Simulation summary

DFT-r2SCAN run on Ti-site Pd in amorphous Ti42Si8N50, averaged over sites (remark: not checked against measurements; a learned potential made the glass; sites were chosen for an easy hop of the host's atom) finished: hopping barrier to a neighbouring vacant Ti site = 0.49 eV